Simulation summary

Compound & Space group & Theory & Result \\
\hline
La$_8$LuSc$_7$SbAsSe$_{12}$S$_8$Br$_2$ & P1 & DFT-r2SCAN & G 34 GPa; Young's modulus (Y) 86 GPa \\
Ba$_2$Sc$_6$Te$_9$ & P$\bar{6}$2m & DFT-r2SCAN & G 23 GPa; Young's modulus (Y) 59 GPa \\
NaBeP & P6$_3$/mmc & DFT-HSE06 & computed energy gap 2.20 eV \\
HoScOs$_4$ & P6$_3$mc & DFT-r2SCAN & compression modulus 240 GPa \\